{"compound": "Rb₂Sr₄PbBi₂", "space_group": "P-3m1", "method": "hybrid DFT (HSE06)", "calculated E_g^dir [eV]": 0.93}
{"compound": "TiSi2O6", "space_group": "C2", "method": "hybrid DFT (HSE06)", "calculated E_g^dir [eV]": 6.19, "density [g/cm^3]": 2.47, "E_hull (compound itself excluded from the hull) [meV/atom]": 36}